Simulation summary

r²SCAN+SOC gives a (100) slab of Ba₂PbF₆ (space group No. 71) (6.4 Å film) (remark: doubtful: it includes the strain energy of another functional's geometry) a surface formation energy of 0.45 J m-2.
DFT-PBEsol predicts that a (110) slab of TaNbWMo (space group No. 99) (9.0 Å film) has a surface formation energy of 2.98 J m-2.
PBEsol+D3(BJ) predicts that a (001) slab of BaAg₂GeS₄ (space group No. 23) (11.9 Å film) (remark: doubtful: it includes the strain energy of another functional's geometry) has a surface formation energy of 0.68 J m-2.
PET-OMat-S+D3(BJ) (machine-learned potential) gives a (010) slab of MgHg₂Te₃ (space group No. 9) (20.6 Å film) a surface formation energy of 0.37 J m-2.